{"compound": "CoAl/BP(001)", "method": "r²SCAN", "interface energy [J/m²]": 1.54}
{"compound": "RuAl/AlGaAs₂(110)", "method": "r²SCAN", "interface energy [J/m²]": 1.05}
{"compound": "TiN/InAlAs₂(110)", "method": "r²SCAN", "interface energy [J/m²]": 1.75}
{"compound": "Ni2Si on Ga2AsP(110)", "method": "r²SCAN", "interface energy [J/m²]": 1.45}
{"compound": "TiSi₂/Ge(100)", "method": "r²SCAN", "interface energy [J/m²]": 1.27}
{"compound": "Sr/Si(111)", "method": "r²SCAN", "interface energy [J/m²]": -0.752}
{"compound": "Ti₃SiC₂/InGaP₂(110)", "method": "r²SCAN", "interface energy [J/m²]": -0.616}
{"compound": "Al/GaSb(110)", "method": "r²SCAN", "interface energy [J/m²]": 0.902}
{"compound": "Sm on InAs(001)", "method": "r²SCAN", "interface energy [J/m²]": -3.45}
{"compound": "VSi₂/SiGe(100)", "method": "r²SCAN", "interface energy [J/m²]": 1.67}
{"compound": "Cd on BAs(110)", "method": "r²SCAN", "interface energy [J/m²]": 1.23}
{"compound": "Mo on Ga2AsP(001)", "method": "r²SCAN", "interface energy [J/m²]": 1.10}
{"compound": "HfSi on CdTe(110)", "method": "r²SCAN", "interface energy [J/m²]": 0.752}
{"compound": "Cr/Ga₂AsP(001)", "method": "r²SCAN", "interface energy [J/m²]": 1.51}
{"compound": "YAs/InAs(100)", "method": "r²SCAN", "interface energy [J/m²]": 0.926}
{"compound": "Y₃Si₅/InP(100)", "method": "r²SCAN", "interface energy [J/m²]": -0.0783}